DFT (r2SCAN) predicts that zircon-type LuVO4 (I41/amd) has a one-dimensional r.m.s. amplitude of vibration of lutetium atoms at 0 K of 0.030 Å, a one-dimensional r.m.s. amplitude of vibration of vanadium atoms at 0 K of 0.036 Å and a one-dimensional r.m.s. amplitude of vibration of oxygen atoms at 0 K of 0.060 Å.
r2SCAN+rVV10 gives trigonal CdZn4Te5 (P3m1, #156) (at T = 300 K) a frequency ω at which the normalized cumulative κ_L of 100 nm grains reaches 50% of 49 cm^-1 and a frequency ω at which the normalized cumulative κ_L of 100 nm grains reaches 90% of 96 cm^-1.
HSE06 + spin-orbit coupling predicts that electron transport in monoclinic Ba3P3N7 (P2/c, #13) has a S at carrier concentration 1e+18 cm⁻³ and T = 600 K of -721 μV K⁻¹, a S at carrier concentration 1e+19 cm⁻³ and T = 600 K of -523 μV K⁻¹, a S at carrier concentration 1e+20 cm⁻³ and T = 600 K of -325 μV K⁻¹ and a S at carrier concentration 1e+21 cm⁻³ and T = 600 K of -130 μV K⁻¹.
r2SCAN+U gives MgNiO2 (I41/amd) a F_vib including zero-point energy at 50 K of 68 meV atom⁻¹, a F_vib including zero-point energy at 100 K of 67 meV atom⁻¹, a F_vib including zero-point energy at 200 K of 61 meV atom⁻¹, a F_vib including zero-point energy at 298 K of 49 meV atom⁻¹, a F_vib including zero-point energy at 600 K of -27 meV atom⁻¹ and a F_vib including zero-point energy at 1000 K of -182 meV atom⁻¹.
r2SCAN + spin-orbit coupling gives electron transport in rhombohedral YBiMg2O6 (R3, #146) a highest power factor normalised by the relaxation time at room temperature of 2.9 ×10¹⁰ W/(m K² s), a highest power factor normalised by the relaxation time at 600 K of 7.2 ×10¹⁰ W/(m K² s) and a highest power factor normalised by the relaxation time at 900 K of 11 ×10¹⁰ W/(m K² s).
r2SCAN+rVV10 predicts that rhombohedral Rb4ZnSb2 (R-3m, #166) has a F_vib including zero-point energy at 50 K of 11 meV atom⁻¹, a F_vib including zero-point energy at 100 K of 0.0 meV atom⁻¹, a F_vib including zero-point energy at 200 K of -39 meV atom⁻¹, a F_vib including zero-point energy at 298 K of -89 meV atom⁻¹, a F_vib including zero-point energy at 600 K of -289 meV atom⁻¹ and a F_vib including zero-point energy at 1000 K of -614 meV atom⁻¹.
r2SCAN+U predicts that MnV2O5 (Cmcm) (at 300 K) has a median phonon mean free path for heat conduction of 58 nm, a median velocity of the phonons responsible for heat conduction of 3.7 km s⁻¹ and a median heat-carrier lifetime of 12 ps.
DFT (r2SCAN) predicts that tetragonal MgAl2SiN4 (I-42m, #121) (remark: without LO-TO splitting) has a top zone-centre optical mode of 812 cm^-1.
r2SCAN and r2SCAN+rVV10 predicts that orthorhombic silver(I) dicyanamide (Pnma, #62) (remark: has imaginary modes) has an electronic dielectric constant of 3.63, an index of refraction (n) of 1.90, a birefringence of 0.594, a reflectance in the transparent region below the gap of 0.097, an α_el of 9.18 Å³ per formula unit and a max. polar LO freq. of 2349 cm^-1.
DFT (r2SCAN) predicts that tetragonal Ba3GeO5 (P4/ncc, #130) (at T = 300 K) has a median phonon mean free path for heat conduction of 7.0 nm, a median velocity of the phonons responsible for heat conduction of 2.1 km s⁻¹ and a median heat-carrier lifetime of 3.2 ps.
DFT (r2SCAN) gives orthorhombic Er(SeO3)Cl (Pnma, #62) (at T = 300 K) an intragranular κ_lat along the a axis (grain size 100 nm) of 0.95 W m⁻¹ K⁻¹, a lattice contribution to the thermal conductivity along b within one grain of size 100 nm of 3.0 W m⁻¹ K⁻¹ and a single-grain lattice thermal conductivity κ_l (c axis, 100 nm grain) of 1.6 W m⁻¹ K⁻¹.
r2SCAN + spin-orbit coupling gives orthorhombic YMgInS4 (Imma, #74) (remark: The undoped crystal's own electrons and holes change the coefficient by 10 μV/K or more up to 10¹⁸ per cm³ at 900 K, and the second set's often at heavier doping and lower temperature too. Those values hang on the gap, and on giving electrons and holes the same relaxation time. r2SCAN usually makes a gap too narrow. HSE06 gives these bands a gap of 1.69 eV) a carrier concentration n = p in the undoped material at 600 K of 4.4e+14 per cm³ and a carrier concentration n = p in the undoped material at 900 K of 4.2e+16 per cm³.